First-principles data

When MgS (P63mc) (+2% biaxial strain in the (0001) plane) is calculated with DFT (PBEsol), the calculated band gap is 3.06 eV.
We ran HSE06+D3(BJ)-ATM on ordered Mg₀.₅Cd₀.₂₅Zn₀.₂₅O (C2/m) (-2% biaxial strain in the (100) plane) and found that its calculated band gap is 2.48 eV.